{"compound": "Ba3BeZr6Cl18 (barium beryllium zirconium chloride)", "space_group": "R-3c, rhombohedral", "method": "r2SCAN+rVV10", "first-neighbor distance r(Be–Zr) [Å]": 2.33, "first-neighbor distance r(Zr–Cl) [Å]": 2.55, "first-neighbor distance r(Ba–Cl) [Å]": 3.09}
{"compound": "NiIrAsO6", "space_group": "P-31c", "method": "r2SCAN+U", "first-neighbor distance r(As–O) [Å]": 1.85, "first-neighbor distance r(Ir–O) [Å]": 1.95, "first-neighbor distance r(Ni–O) [Å]": 2.10}
{"compound": "C16H14N4O3S", "space_group": "P-1, triclinic", "method": "r2SCAN+rVV10", "first-neighbor distance r(C–S) [Å]": 1.74}
{"compound": "intermetallic La4AuZn", "space_group": "Pnma, orthorhombic", "method": "DFT (r2SCAN)", "first-neighbor distance r(La–Au) [Å]": 2.96, "first-neighbor distance r(La–Zn) [Å]": 2.97}
{"compound": "gamma′-WCo3", "method": "DFT (r2SCAN)", "first-neighbor distance r(W–Co) [Å]": 2.52}
{"compound": "MnIr2Al3", "space_group": "P4/mmm", "method": "DFT (r2SCAN)", "first-neighbor distance r(Ir–Al) [Å]": 2.58, "first-neighbor distance r(Mn–Al) [Å]": 2.65}
{"compound": "CrSiSe2F", "space_group": "P4/mmm, tetragonal", "method": "DFT (r2SCAN)", "first-neighbor distance r(Si–F) [Å]": 1.84, "first-neighbor distance r(Si–Se) [Å]": 2.44, "first-neighbor distance r(Cr–Se) [Å]": 3.06}
{"compound": "AgCu4(AsO4)3", "space_group": "C2/c, monoclinic", "method": "r2SCAN+U", "first-neighbor distance r(As–O) [Å]": 1.68, "first-neighbor distance r(Cu–O) [Å]": 1.91, "first-neighbor distance r(Ag–O) [Å]": 2.49}
{"compound": "NaLi2IrCl8 (sodium lithium iridium chloride)", "space_group": "P-1, triclinic", "method": "r2SCAN+rVV10", "first-neighbor distance r(Ir–Cl) [Å]": 2.28, "first-neighbor distance r(Li–Cl) [Å]": 2.30, "first-neighbor distance r(Na–Cl) [Å]": 2.65}
{"compound": "Ba8Sr6Ir", "space_group": "R-3", "method": "DFT (r2SCAN)", "first-neighbor distance r(Ba–Ir) [Å]": 3.04, "distance between nearest strontium atoms [Å]": 4.36, "first-neighbor distance r(Ba–Sr) [Å]": 4.40}
{"compound": "intermetallic FePd2Cu2", "space_group": "C2/m, monoclinic", "method": "DFT (r2SCAN)", "distance between nearest copper atoms [Å]": 2.57, "first-neighbor distance r(Fe–Pd) [Å]": 2.57}
{"compound": "YbIrGe (ytterbium iridium germanide)", "space_group": "Pnma, orthorhombic", "method": "DFT (r2SCAN)", "first-neighbor distance r(Ir–Ge) [Å]": 2.53, "first-neighbor distance r(Yb–Ge) [Å]": 2.96}
{"compound": "BaBr4 (barium bromide)", "space_group": "P-1, triclinic", "method": "r2SCAN+rVV10", "distance between nearest bromine atoms [Å]": 2.41, "first-neighbor distance r(Ba–Br) [Å]": 3.24}
{"compound": "Fe2AuBr8 (iron gold bromide)", "space_group": "C2/m, monoclinic", "method": "r2SCAN+U+rVV10", "first-neighbor distance r(Fe–Br) [Å]": 2.30, "first-neighbor distance r(Au–Br) [Å]": 2.54}
{"compound": "Ba2ScTcO6 (barium scandium technetium oxide)", "space_group": "C2/m, monoclinic", "method": "DFT (r2SCAN)", "first-neighbor distance r(Tc–O) [Å]": 1.91, "first-neighbor distance r(Sc–O) [Å]": 1.98, "first-neighbor distance r(Ba–O) [Å]": 2.87}
{"compound": "intermetallic NbPtCu4", "space_group": "F-43m, cubic", "method": "DFT (r2SCAN)", "distance between nearest copper atoms [Å]": 2.38, "first-neighbor distance r(Nb–Cu) [Å]": 2.80, "first-neighbor distance r(Pt–Cu) [Å]": 2.80}
{"compound": "intermetallic La2NiPd3Ga2", "space_group": "P3m1, trigonal", "method": "DFT (r2SCAN)", "first-neighbor distance r(Ni–Ga) [Å]": 2.55, "first-neighbor distance r(Pd–Ga) [Å]": 2.60, "first-neighbor distance r(La–Ni) [Å]": 2.86, "first-neighbor distance r(La–Pd) [Å]": 2.95}
{"compound": "V12Rh3Pt", "space_group": "Pmmm", "method": "DFT (r2SCAN)", "distance between nearest vanadium atoms [Å]": 2.36, "first-neighbor distance r(V–Rh) [Å]": 2.65, "first-neighbor distance r(V–Pt) [Å]": 2.66}
{"compound": "intermetallic Ti3WAl", "space_group": "C2/m, monoclinic", "method": "DFT (r2SCAN)", "distance between nearest tungsten atoms [Å]": 2.64, "first-neighbor distance r(Ti–W) [Å]": 2.69, "distance between nearest aluminum atoms [Å]": 2.70}
{"compound": "BaCdP (barium cadmium phosphide)", "space_group": "C2/m, monoclinic", "method": "r2SCAN+rVV10", "first-neighbor distance r(Cd–P) [Å]": 2.71, "first-neighbor distance r(Ba–P) [Å]": 3.23}
{"compound": "cadmium diarsenide (CdAs2)", "space_group": "P41212, tetragonal", "method": "r2SCAN+rVV10", "distance between nearest arsenic atoms [Å]": 2.40, "first-neighbor distance r(Cd–As) [Å]": 2.62}
{"compound": "RbNaNpBr6 (rubidium sodium neptunium bromide)", "space_group": "P-31c, trigonal", "method": "r2SCAN+rVV10", "first-neighbor distance r(Np–Br) [Å]": 2.77, "first-neighbor distance r(Na–Br) [Å]": 2.93, "first-neighbor distance r(Rb–Br) [Å]": 3.36}
{"compound": "CsTeCl6", "space_group": "R-3m", "method": "r2SCAN+rVV10", "first-neighbor distance r(Te–Cl) [Å]": 2.45, "first-neighbor distance r(Cs–Cl) [Å]": 3.84}
{"compound": "Sr6RhSb2 (strontium rhodium antimonide)", "space_group": "P-62m, hexagonal", "method": "r2SCAN+rVV10", "first-neighbor distance r(Sr–Rh) [Å]": 3.18, "first-neighbor distance r(Sr–Sb) [Å]": 3.36}